## fully passivated Ge(100)-2×1 with one OH on each dimer atom along one side of the row and one H on each along the other, loss peak (mostly the O-H stretch of OH bonded to Ge) in the infrared difference spectrum (after less before, reacting groups only, field normal to the surface, 20 cm-1 line width) of the step O-H* + MoO2Cl2 → O-MoO2Cl* + HCl, cell area 1.3 nm²
r2SCAN+rVV10 results
remark: not checked against measurements; this method's intensities are noisy on Si and Ge, and weak ones by twofold or more; the product may have lower forms
infrared (IR) absorption intensity lost per simulation cell, as for one line of the same height: 25 km/mol

## β-Si3N4(0001) with 6.0 NH2 and 6.0 NH per nm², loss peak (mostly the N-H stretch of weakly hydrogen-bonded NH bonded to two Si) in the infrared difference spectrum (after less before, reacting groups only, field normal to the surface, 20 cm-1 line width) of the step N-H* + SiH3(NiPr2) → N-SiH3* + HNiPr2, 1.5 nm² cell
r2SCAN+rVV10 results
remark: not checked against measurements; the product may have lower forms
infrared (IR) absorption intensity lost per simulation cell, as for one line of the same height: 1.9 km/mol

## hydroxylated m-HfO₂(-111) (2.3 terminal OH and 2.3 μ-OH per nm²), loss peak (mostly the O-H stretch of hydrogen-bonded OH bonded to two Hf) in the infrared difference spectrum (after less before, reacting groups only, field normal to the surface, 20 cm-1 line width) of the step O-H* + HfCl4 → O-HfCl3* + HCl, cell area 1.3 nm²
r2SCAN+rVV10 results
remark: not checked against measurements; the product may have lower forms
infrared (IR) absorption intensity lost per simulation cell, as for one line of the same height: 75 km/mol

## amorphous SiO₂ slab bearing 4.1 OH per square nanometer of surface, loss peak (mostly the O-H stretch of weakly hydrogen-bonded OH bonded to Si; the lower in wavenumber of 2 such) in the infrared difference spectrum (after less before, reacting groups only, field normal to the surface, 20 cm-1 line width) of the step O-H* + O-HfCl3* → (O)2HfCl2* + HCl (earlier: HfCl4 binds at O-H and loses Cl as HCl), cell area 1.5 nm²
r2SCAN+rVV10 results
remark: not checked against measurements; one small patch, and a learned potential made the glass; the product may have lower forms
infrared (IR) absorption intensity lost per simulation cell, as for one line of the same height: 130 km/mol

## hydroxylated α-Al₂O₃(0001) (15.3 bridging OH/nm²), loss peak (mostly the O-H stretch of OH bonded to two Al; the higher in wavenumber of 2 such) in the infrared difference spectrum (after less before, reacting groups only, field normal to the surface, 20 cm-1 line width) of the step O-H* + HfCl4 → O-HfCl3* + HCl, cell area 1.4 nm²
r2SCAN+rVV10 results
remark: not checked against measurements; the product may have lower forms
infrared (IR) absorption intensity lost per simulation cell, as for one line of the same height: 25 km/mol

## H-capped (001) face of silicon with 2×1 periodicity, loss peak (mostly the Ge-H stretch of GeH bonded to Ge and two Si) in the infrared difference spectrum (after less before, reacting groups only, field normal to the surface, 20 cm-1 line width) of the step BH3(g) + H* → BH2* + H2(g) (at a surface Ge atom next to Ge), cell area 2.4 nm²
r2SCAN+rVV10 results
remark: not checked against measurements; this method's intensities are noisy on Si and Ge, and weak ones by twofold or more; the product may have lower forms
infrared (IR) absorption intensity lost per simulation cell, as for one line of the same height: 52 km/mol

## hydroxylated MgO(111), with 13.1 bridging OH per nm², loss peak (mostly the O-H stretch of OH bonded to three Mg) in the infrared difference spectrum (after less before, reacting groups only, field normal to the surface, 20 cm-1 line width) of the step O-H* + MoO2Cl2 → O-MoO2Cl* + HCl, cell area 0.9 nm²
r2SCAN+rVV10 results
remark: not checked against measurements; the product may have lower forms
infrared (IR) absorption intensity lost per simulation cell, as for one line of the same height: 14 km/mol

## dimerized 2×1 (100) surface of Si₀.₅Ge₀.₅ with one hydrogen atom chemisorbed on each dimer atom, loss peak (mostly the Ge-H stretch of GeH bonded to Ge and two Si) in the infrared difference spectrum (after less before, reacting groups only, field normal to the surface, 20 cm-1 line width) of the step Si-H* + HfCl4 → Si-HfCl3* + HCl, cell area 1.2 nm²
r2SCAN+rVV10 results
remark: not checked against measurements; this method's intensities are noisy on Si and Ge, and weak ones by twofold or more; one random arrangement of the alloy; the product may have lower forms
infrared (IR) absorption intensity lost per simulation cell, as for one line of the same height: 27 km/mol